First-principles data

[r2SCAN+rVV10 with HSE06 band edges] cubic MgAl2O4(111) on monoclinic Ta2O5(100): valence-band edge of MgAl2O4 above that of Ta2O5 = 0.0408 eV, conduction-band edge of MgAl2O4 above that of Ta2O5 = 2.62 eV
[r2SCAN+rVV10 with HSE06 band edges] orthorhombic Gd3GaO6(110) on orthorhombic Si2N2O(110) (remark: 4f levels left out): valence-band edge of Gd3GaO6 above that of Si2N2O = -0.512 eV, conduction-band edge of Gd3GaO6 above that of Si2N2O = -1.84 eV
[r2SCAN+rVV10 with HSE06 band edges] C2/m PaOBr3(10-1) on Fd-3m Si(100): valence-band edge of PaOBr3 above that of Si = -1.79 eV, conduction-band edge of PaOBr3 above that of Si = -0.107 eV
[r2SCAN+rVV10] monolayer W0.5Mo0.5Se2 stacked on monolayer MoSeS: binding energy between the layers = 17.5 meV/Å², interlayer separation = 3.46 Å, interface dipole potential step = -0.0626 eV
[r2SCAN+rVV10] orthorhombic FeP2(101) on a cubic InP(110) substrate, lattice match 2: separation work = 1.50 J m-2, shortest interfacial contact distance = 2.16 Å, interfacial dipole energy = 0.174 eV
[r2SCAN+rVV10 with HSE06 band edges] orthorhombic YCuS2(100) on SnSe(100) [Pnma], lattice match 2: valence-band edge of YCuS2 above that of SnSe = -0.947 eV, conduction-band edge of YCuS2 above that of SnSe = 0.722 eV
[r2SCAN+rVV10 with HSE06 band edges] tetragonal BiOI(001) on hexagonal WSe2(0001): valence-band edge of BiOI above that of WSe2 = -1.74 eV, conduction-band edge of BiOI above that of WSe2 = -1.14 eV
[r2SCAN+rVV10] Im-3m Li(111) on P63/mmc Tc(0001): separation work = 2.06 J m-2, shortest interfacial contact distance = 2.59 Å, contact potential = -1.85 eV
[r2SCAN+rVV10] P-3m1 SnS2(0001) on R-3m RbLaO2(0001): separation work = 0.432 J m-2, shortest interfacial contact distance = 3.53 Å, interfacial dipole energy = 3.58 eV
[r2SCAN+rVV10 with HSE06 band edges] hexagonal Mg(0001) on loellingite FeAs2(010) (remark: this method failed a lab check: a barrier's change between two metals on one substrate): electron Schottky barrier = 0.401 eV, hole Schottky barrier = 0.922 eV
[r2SCAN] Y4PuSe5 (#71): calculated density = 6.81 g cm⁻³, decomposition energy (negative if stable) = 1 meV per atom, cohesive energy (E_coh) = 5.24 eV atom⁻¹, DOS at E_F = 0.54 per eV per atom
[r2SCAN+rVV10] Fm-3m Co(100) on Pnma NiGe(001): separation work = 3.15 J m-2, shortest interfacial contact distance = 2.33 Å, contact potential = -0.120 eV
[HSE06+SOC] GaAs/In0.6875Ga0.3125As0.0625P0.9375 on GaAs(001): conduction-band edge of In0.6875Ga0.3125As0.0625P0.9375 above that of GaAs = -0.0415 eV, valence-band edge of GaAs above that of In0.6875Ga0.3125As0.0625P0.9375 = 0.323 eV, calculated band gap of GaAs = 1.30 eV, calculated band gap of In0.6875Ga0.3125As0.0625P0.9375 = 1.59 eV
[r2SCAN+rVV10 with HSE06 band edges] Fm-3m Pt(100) on P63/mmc CuAlO2(10-10) (remark: this method failed a lab check: a barrier's change between two metals on one substrate): electron Schottky barrier = 1.92 eV, hole Schottky barrier = 1.58 eV
[r2SCAN+rVV10 with HSE06 band edges] Ia-3 Sc2O3(110) on Pmmn CrSBr(001): valence-band edge of Sc2O3 above that of CrSBr = 0.293 eV, conduction-band edge of Sc2O3 above that of CrSBr = 4.25 eV
[r2SCAN+rVV10 with HSE06 band edges] cubic Ba3SnO(100) on orthorhombic Sb2Se3(100) (remark: this method failed a lab check: a barrier's change between two metals on one substrate): electron Schottky barrier = 0.0712 eV, hole Schottky barrier = 1.27 eV
[r2SCAN+rVV10] hexagonal Hf(0001) on a tetragonal Ta2B(101) substrate: separation work = 4.59 J m-2, shortest interfacial contact distance = 2.42 Å, contact potential = 0.831 eV
[r2SCAN+rVV10] monolayer WSeTe stacked on monolayer W0.25Mo0.75Te2: binding energy between the layers = 17.4 meV/Å², interlayer separation = 3.92 Å, interface dipole potential step = -0.0570 eV
[r2SCAN+rVV10] P63/mmc MoSe2(0001) on P41212 SiO2(101): separation work = 0.345 J m-2, shortest interfacial contact distance = 2.60 Å, interfacial dipole energy = -1.89 eV
[r2SCAN+rVV10 with HSE06 band edges] Au(001)/orthorhombic perovskite-type LaScO3(001): electron Schottky barrier = 3.20 eV
[r2SCAN+rVV10] Pd(111)/rhombohedral perovskite-type LaAlO3(10−10): interface spacing = 1.69 Å
[r2SCAN+rVV10] Fe(110) on SrMoO4(001) (scheelite structure) (remark: this method failed a lab check: a work of adhesion's change between two substrates): ideal work of separation (W_sep) = 1.24 J m-2, work of adhesion W_ad (at most 2γ_metal) = 1.24 J m-2, Young contact angle θ_Y = 124 °
[r2SCAN] LiBaAlF6 (#14), (10-2) surface: surface formation energy = 0.55 J m-2
[r2SCAN+rVV10] Fm-3m Ir(100) on Cmcm YGe3(010), fit 2: separation work = 5.79 J m-2, shortest interfacial contact distance = 2.53 Å, contact potential = 0.611 eV
[r2SCAN+rVV10] hexagonal La(0001) on a cubic TaN(100) substrate: separation work = 2.47 J m-2, shortest interfacial contact distance = 2.47 Å, contact potential = 0.339 eV
[r2SCAN+rVV10 with HSE06 band edges] monolayer ZrNI stacked on monolayer InSe: conduction-band edge of ZrNI above that of InSe = -0.177 eV
[r2SCAN+rVV10] cubic SrTe(100) on a cubic BAs(100) substrate: shortest interfacial contact distance = 2.77 Å
[r2SCAN+rVV10 with HSE06 band edges] Pt(001)/olivine-type Mg2SiO4(100): electron Schottky barrier = 4.18 eV
[r2SCAN+rVV10] α-CdP2(100) on an α-BiTaO4(010) substrate: separation work = 0.937 J m-2, shortest interfacial contact distance = 2.20 Å, interfacial dipole energy = 1.20 eV
[r2SCAN] PbTc gate on ZrO2 (remark: a learned potential made the glass): Φ_m of the separated electrode = 3.92 eV, rigid work of separation = 0.296 J m-2
[r2SCAN+rVV10] orthorhombic La3TaO7(110) on a trigonal AgScSe2(10-10) substrate, lattice match 2: separation work = 1.21 J m-2, shortest interfacial contact distance = 1.88 Å, interfacial dipole energy = -1.60 eV
[r2SCAN with HSE06 band edges] Lu3Si5 on ZnSe(001) (remark: this method failed a lab check: a barrier's change between two contacts on one III–V crystal; this method failed a lab check: a barrier's change between two nitrides or other such compounds on Si or Ge): electron Schottky barrier = 0.961 eV, hole Schottky barrier = 1.33 eV